According to HSE06 hybrid DFT, Tl2Cu2PuS4 (space group C2/m, monoclinic) has a theoretical direct gap Eg^dir of 1.09 eV.

According to HSE06 hybrid DFT, CuS2BrO8 (space group C2/m, monoclinic) has a theoretical direct gap Eg^dir of 1.01 eV.

According to r2SCAN meta-GGA, K3PtHS2O6Cl2 (space group Cmc21, orthorhombic) has a theoretical direct gap Eg^dir of 3.61 eV and a theoretical band gap in the presence of spin-orbit coupling of 3.42 eV.

At the r2SCAN+rVV10 level, C16H18S2 (space group P-1, triclinic) shows a theoretical direct gap Eg^dir of 3.37 eV.

According to HSE06 hybrid DFT, SrGdCuSe3 (space group Pnma) has a theoretical direct gap Eg^dir of 1.88 eV.

At the r2SCAN+rVV10 level, C10H8N2O2 (space group Pc, monoclinic) shows a theoretical direct gap Eg^dir of 3.29 eV.

At the r2SCAN+rVV10 level, Sr3CaPa2P6 (space group C2/m) shows a theoretical direct gap Eg^dir of 1.31 eV and a theoretical band gap in the presence of spin-orbit coupling of 1.17 eV.

According to r2SCAN+U+rVV10, Ra2CuBr6 (space group P21/c, monoclinic) has a theoretical direct gap Eg^dir of 1.14 eV and a theoretical band gap in the presence of spin-orbit coupling of 0.97 eV.

According to HSE06 hybrid DFT, Fe2Ge3O8 (space group C2/m, monoclinic) has a theoretical direct gap Eg^dir of 2.49 eV.

According to HSE06 hybrid DFT, K2Cd2OSe2 (space group C2/m, monoclinic) has a theoretical direct gap Eg^dir of 2.39 eV and a theoretical band gap in the presence of spin-orbit coupling of 2.34 eV.

At the HSE06 hybrid DFT level, TlYP2S6 (space group P21, monoclinic) shows a theoretical direct gap Eg^dir of 3.23 eV, a theoretical band gap in the presence of spin-orbit coupling of 2.96 eV and a theoretical SOC-corrected minimum direct gap of 3.11 eV.

According to HSE06 hybrid DFT, Rb2Ag2ThTe4 (space group C2/m, monoclinic) has a theoretical direct gap Eg^dir of 1.19 eV, a theoretical band gap in the presence of spin-orbit coupling of 1.09 eV and a theoretical SOC-corrected minimum direct gap of 1.09 eV.

At the r2SCAN meta-GGA level, ScInF4 (space group C2/c, monoclinic) shows a theoretical direct gap Eg^dir of 2.98 eV.

At the HSE06 hybrid DFT level, KTbMgBr6 (space group P-31c) (remark: 4f levels left out) shows a theoretical direct gap Eg^dir of 5.56 eV.

At the HSE06 hybrid DFT level, LiGeVTe3 (space group P21/m, monoclinic) shows a theoretical direct gap Eg^dir of 0.58 eV and a theoretical band gap in the presence of spin-orbit coupling of 0.43 eV.

At the HSE06 hybrid DFT level, Sn(SO4)2 (space group C2/m) shows a theoretical direct gap Eg^dir of 4.95 eV, a theoretical band gap in the presence of spin-orbit coupling of 4.95 eV and a theoretical SOC-corrected minimum direct gap of 4.95 eV.

At the HSE06 hybrid DFT level, PtPTe (space group Pbcn, orthorhombic) shows a theoretical direct gap Eg^dir of 1.78 eV, a theoretical band gap in the presence of spin-orbit coupling of 1.73 eV and a theoretical SOC-corrected minimum direct gap of 1.73 eV.

At the HSE06 hybrid DFT level, ThH2Cl2 (space group R-3m, rhombohedral) shows a theoretical direct gap Eg^dir of 4.24 eV, a theoretical band gap in the presence of spin-orbit coupling of 3.67 eV and a theoretical SOC-corrected minimum direct gap of 4.09 eV.

According to HSE06 hybrid DFT, Li6FeF8 (space group Immm, orthorhombic) has a theoretical direct gap Eg^dir of 4.19 eV.

At the HSE06 hybrid DFT level, TbErO2(O2) (space group Cm) (remark: 4f levels left out) shows a theoretical direct gap Eg^dir of 5.97 eV.

At the r2SCAN+rVV10 level, C18H14Br4N2O6 (space group P-1, triclinic) shows a theoretical direct gap Eg^dir of 2.22 eV.

According to HSE06 hybrid DFT, ZnSbI (space group Cmcm, orthorhombic) has a theoretical direct gap Eg^dir of 1.20 eV, a theoretical band gap in the presence of spin-orbit coupling of 1.10 eV and a theoretical SOC-corrected minimum direct gap of 1.10 eV.

At the r2SCAN+rVV10 level, Rb3TbY2S6 (space group C2/m) (remark: 4f levels left out) shows a theoretical direct gap Eg^dir of 2.99 eV.

According to HSE06 hybrid DFT, BaP3 (space group P21/c, monoclinic) has a theoretical direct gap Eg^dir of 2.16 eV and a theoretical band gap in the presence of spin-orbit coupling of 2.05 eV.